Simulation summary

| Crystal | Case | Method | Remark | Principal ⁶⁹Ga hyperfine value (smallest in size) [MHz] | Principal ⁶⁹Ga hyperfine value (middle in size) [MHz] | Principal ⁶⁹Ga hyperfine value (largest in size) [MHz] |
|---|---|---|---|---|---|---|
| hexagonal GaN | Li_Ga-H_i, charge +1, spin 1, about Cs symmetry, nucleus: Ga with 4 N at 1.91 to 1.99 Å and 1 Li at 2.59 Å, 1.99 Å from the atom with the most spin, mean of 2 alike | HSE06 | the isotropic part lacks core polarization | -47.1 | -51.9 | -52.3 |